DFT results

HSE06 on r2SCAN geometries gives an O atom (bonded to 2 In and 2 Zn; 2.95 Å from the defect) at interstitial H (charge +1; as a hydroxyl; nearest metals Zn at 2.4 Å, Zn at 2.4 Å, In at 2.6 Å, Zn at 2.7 Å and In at 2.9 Å) in amorphous InGaZnO<sub>4</sub> cooled from the melt at 3 K/ps (remark: such values missed their lab check; a learned potential made the glass) a quadrupole coupling C_Q of ¹⁷O of 2.82 MHz.
HSE06 on r2SCAN geometries gives an O atom (bonded to 4 Ga; to 3 Ga without the defect; 3.44 Å from the defect) at an O vacancy (charge 0; the missing O was bonded to 3 Ga; nearest metals Ga at 1.5 Å, Ga at 1.6 Å, Ga at 2.2 Å, Ga at 3.4 Å and Ga at 3.7 Å) in amorphous Ga-Zn oxide (Ga:Zn = 5:1) (remark: such values missed their lab check; a learned potential made the glass) a quadrupole coupling C_Q of ¹⁷O of 2.03 MHz.
DFT-r2SCAN gives an O atom (bonded to 1 In and 2 Ga at 1.86 to 2.08 Å) in amorphous phase of In-Ga-Zn-O with 3:1:2 cation stoichiometry (defect-free, quenched sample 6) (remark: such values missed their lab check; a learned potential made the glass) a quadrupole coupling C_Q of ¹⁷O of 3.43 MHz and a field-gradient asymmetry η of 0.49.
HSE06 on r2SCAN geometries gives an O atom (bonded to 4 In; 3.81 Å from the defect) at an O vacancy holding one H (charge +1; as H on metal; the missing O was bonded to 4 In; nearest metals In at 2.1 Å, In at 2.2 Å, In at 2.3 Å, In at 2.6 Å and In at 3.5 Å) in amorphous In-Ga-Zn oxide (In:Ga:Zn = 10:1:1) (remark: such values missed their lab check; a learned potential made the glass) a quadrupole coupling C_Q of ¹⁷O of 3.04 MHz.
LAK on r2SCAN geometries gives an O atom (bonded to 1 In, 1 Ga and 1 Zn; 2.66 Å from the defect) at interstitial H (charge -1; as H on metal; nearest metals In at 1.8 Å, Ga at 2.6 Å, Zn at 2.7 Å, Zn at 2.7 Å and In at 2.7 Å) in amorphous phase of In-Ga-Zn-O with 2:1:1 cation stoichiometry (remark: such values missed their lab check; a learned potential made the glass; usually not the lowest form at this charge; includes a lasting rearrangement of the glass) a quadrupole coupling C_Q of ¹⁷O of 5.20 MHz.
LAK on r2SCAN geometries gives an O atom (bonded to 3 Ga; 3.27 Å from the defect) at an O vacancy (charge 0; the missing O was bonded to 3 Ga; nearest metals Ga at 1.5 Å, Ga at 1.6 Å, Ga at 2.3 Å, In at 3.1 Å and Ga at 3.4 Å) in amorphous In-Ga-O with In:Ga = 1:5 (remark: such values missed their lab check; a learned potential made the glass) a quadrupole coupling C_Q of ¹⁷O of 4.37 MHz.
HSE06 on r2SCAN geometries predicts that an O atom (bonded to 3 In and 1 Zn; 2.98 Å from the defect) at an O vacancy holding one H (charge +1; as H on metal; the missing O was bonded to 3 In; nearest metals In at 2.1 Å, In at 2.2 Å, In at 2.4 Å, In at 3.1 Å and In at 3.2 Å) in amorphous phase of In-Ga-Zn-O with 4:2:3 cation stoichiometry (remark: such values missed their lab check; a learned potential made the glass; the sign means little, as η is near 1) has a quadrupole coupling C_Q of ¹⁷O of -2.59 MHz.
DFT-r2SCAN gives an O atom (bonded to 1 In and 2 Ga; to 1 In, 1 Ga and 1 Zn without the defect; 2.66 Å from the defect) at an O vacancy holding two H (charge 0; as two H on metals; the missing O was bonded to 2 In and 2 Zn; nearest metals Zn at 1.9 Å, In at 2.2 Å, Zn at 2.5 Å, In at 2.5 Å and Zn at 3.0 Å) in amorphous In-Ga-Zn oxide (In:Ga:Zn = 3:1:1) (remark: such values missed their lab check; a learned potential made the glass) a quadrupole coupling C_Q of ¹⁷O of 5.59 MHz and a field-gradient asymmetry η of 0.38.